Calculated properties

crystal & space group & functional & result \\
\hline
P2S3 & P21/c & r²SCAN+rVV10 & lattice thermal conductivity along a at 300 K by the Boltzmann equation in r2SCAN 4.19 W/(m K); lattice thermal conductivity along b at 300 K by the Boltzmann equation in r2SCAN 1.02 W/(m K); lattice thermal conductivity along c at 300 K by the Boltzmann equation in r2SCAN 9.67 W/(m K); free path beyond which half of the heat is carried at 300 K by the Boltzmann equation in r2SCAN 16.7 nm; mean lattice thermal conductivity with one isotope of each element at 300 K by the Boltzmann equation in r2SCAN 5.15 W/(m K); share of the heat-carrying phonons' scattering that is by four-phonon collisions at 300 K by the Boltzmann equation in r2SCAN 8.2 % \\
YHf3N4 & C2/m & r²SCAN & magnetic moment 0.00 μB/atom \\
Rh$_{3}$Pb$_{2}$S$_{2}$ & No. 166 & r²SCAN & spin polarisation of the current, negative for the minority spin 0.00 %; lowest plasma frequency of any direction 2.55 eV; highest plasma frequency of any direction 2.80 eV; resistivity times mean free path 23.2 10⁻¹⁶ Ω m²; resistivity times mean free path, along the best axis 21.6 10⁻¹⁶ Ω m²; resistivity times mean free path, along the worst axis 27.5 10⁻¹⁶ Ω m² \\
Zr$_{2}$InC MAX phase & - & anisotropic Eliashberg theory in r²SCAN & superconducting temperature by anisotropic Eliashberg theory in r2SCAN, with any correction for spin-orbit coupling 0.0 K \\